Calculated properties

RPBE on rescaled r2SCAN geometries predicts that the Cu-C pair (Cu on Co's site and interstitial C) in Co (space group Fm-3m) (108-site supercell) (remark: not checked against measurements; only an order of magnitude, with no vibrational entropy) has a log₁₀ K_pair at 100 °C (dilute-limit equilibrium ratio of pair concentration to the product of isolated-solute concentrations, all per host atom) of 1.6 and a log₁₀ K_pair at 400 °C (dilute-limit equilibrium ratio of pair concentration to the product of isolated-solute concentrations, all per host atom) of 1.3.